Computed values

Task: estimate the r²SCAN+rVV10 result for P-3m1 HfTe2(0001) on Fm-3m Co2FeAl(111).
Answer: interfacial work of separation 1.95 J m⁻², smallest cross-interface atomic separation 2.54 angstrom and work function difference (film minus the substrate) 0.837 eV

Q: What does r²SCAN+rVV10 give for baddeleyite-type ZrO2 (001) with a Ni (001) overlayer?
A: The equilibrium interface separation deq is 1.48 angstrom.

Q: What does r²SCAN+rVV10 with HSE06 band edges give for the PdTe2–1L MoSi2N4 interface (remark: this method failed a lab check: a barrier's change between two contacts, against spectra)?
A: The electron Schottky barrier is 1.09 eV and the hole Schottky barrier is 1.28 eV.

Q: What does DFT-r2SCAN give for Sc8ZrN6 (R-3)?
A: The bulk modulus B is 133 GPa.